Computed values

| formula | space group | system | theory | remark | result |
|---|---|---|---|---|---|
| IrAu2Zn5 | No. 139 | - | PBEsol | - | bulk modulus B0 156 GPa |
| BaPtIrGe2 | No. 119 | - | HSE06 | - | DOS near EF (about ±0.4 eV) 0.328 states/eV per atom |
| Y4Sb3Bi | Pm-3m | As substituting for Bi, 1 in 4 | rMS-RPBEl | doubtful: it includes the strain energy of another functional's geometry | substitution energy E_sub -1.18 eV |
| Pb3CdS2Te2 | No. 6 | In_Pb center (site 3 of 3), with 8.33% indium | HSE06 | - | calculated widest DOS gap near the Fermi level EF 0.557 eV; calculated energy gap between occupied and unoccupied states 0.000 eV |
| Ba4InGa3Bi4 | No. 156 | - | LDA | doubtful: it includes the strain energy of another functional's geometry | ΔHf -0.69 eV/atom |
| Ga3AlN2As2 | No. 8 | neutral As_Ga center (site 2 of 3), 32-atom host supercell | HSE06 | - | DOS near EF (about ±0.4 eV) 0.052 states/eV per atom |
| (100) RuRh3 surface | No. 139 | film thickness 5.7 Å | WC | - | DOS near EF (about ±0.2 eV) 1.473 states/eV per atom |
| (100) tungsten diphosphide surface | No. 36 | film thickness 6.3 Å | HISS | doubtful | electron affinity χ 5.07 eV |
| Sn5Se4 | P21/c | (010) surface, 11.4 Å film | TM | - | ionization potential 4.29 eV |
| Co2NiCu | No. 160 | - | SevenNet-0 (machine-learned potential) | - | lowest Γ-point phonon frequency excluding acoustic modes (imaginary reported as negative) 63.06 cm^-1 |
| Sc3Rh2In3 | No. 189 | - | r2SCAN | - | mean atomic volume 19.8 Å3/atom |
| (001) barium titanate surface | No. 12 | film thickness 12.1 Å | HSE06 | - | ionization potential 6.98 eV |
| MgHg2Se3 | Imm2 | (100) surface, 8.6 Å film | PBEsol | - | ionization potential 5.66 eV |
| MnAu5In | No. 123 | neutral v_In center, 28-atom host supercell, chemical potentials taken from the elemental phases | SOGGA | doubtful: it includes the strain energy of another functional's geometry | ΔEf 2.04 eV |
| r-boron nitride | No. 160 | Si_N center, 1 of 32 replaced | SCAN+rVV10 | - | cell spin magnetic moment 1 Bohr magnetons; max. atomic spin moment ms 0.262 Bohr magnetons |
| PbClI | P3m1 | sheet, 1 layer | vdW-DF-cx | - | calculated Eg^dir 3.152 eV |
| HgZn3Se3Te | No. 6 | S_Se center (next to 1 Hg and 3 Zn), with 16.7% sulfur | HSE06 | - | cell length a 7.220 angstrom; unit cell dimension b 4.165 angstrom; lattice constant c 7.249 angstrom; average distance from the dopant site to its 4 nearest neighbors 2.467 angstrom; relative variation of the volume per atom -1.653 % |
| (10-10) Cd5ZnTe6 surface | No. 157 | film thickness 20.4 Å | PBEsol | - | γ_surf 0.24 J/m^2 |
| Sr2MgTeO6 | No. 12 | Se_O center (5-fold site), 1 of 24 replaced | PBEsol | - | substitution energy E_sub 5.08 eV |
| Pt3In | I4/mmm | - | r2SCAN+SOC | - | ΔHf -0.32 eV/atom |
| HgB2C8N8 | No. 164 | free-standing 2D crystal, 1L | r2SCAN+D3(BJ) | - | ionization potential 9.95 eV |
| (100) TiNi2Al5 surface | No. 139 | film thickness 3.9 Å | r2SCAN | - | γ_surf 1.95 J/m^2 |
| (001) NbZnGa surface | No. 129 | film thickness 13.6 Å | HSE06 | doubtful | electron work function 4.26 eV |
| InGa2N3 | Pmn21 | Pb substituting for In, 1 in 4 | r2SCAN | - | cell length a 3.297 angstrom; unit cell dimension b 10.14 angstrom; lattice constant c 4.646 angstrom; average distance from the dopant site to its 4 nearest neighbors 2.255 angstrom; relative variation of the volume per atom 1.919 % |